Calculated properties

## SrBi2S6 (strontium bismuth sulfide) [P-31m, trigonal], +2% uniaxial strain along [1-100]
SevenNet-l3i5 (machine-learned potential) results
wavenumber of the lowest-lying optical phonon at the Brillouin zone centre (negative if imaginary): 49.64 1/cm